Computed values

| Crystal | Symmetry | Case | Method | Maximum directional lattice thermal conductivity κ_lat at room temperature (BTE with HSE06 force constants) [W m⁻¹ K⁻¹] | κ_L,avg (300 K, isotopically pure, BTE, HSE06) [W m⁻¹ K⁻¹] | Four-phonon scattering fraction for heat-carrying phonons at room temperature (BTE, HSE06) [%] | HSE06 BTE mean free path Λ_50 at 50% thermal conductivity accumulation at room temperature [nm] | 300 K lattice thermal conductivity (LTC) along a from the Peierls–Boltzmann equation using HSE06 [W m⁻¹ K⁻¹] | BTE-calculated LTC along the b axis at room temperature using HSE06 [W m⁻¹ K⁻¹] |
|---|---|---|---|---|---|---|---|---|---|
| SrMg2Bi2 | P-3m1 | temperature: 300 | HSE06 | 4.75 | 4.71 | 12.6 | 33.9 | 4.75 | 4.75 |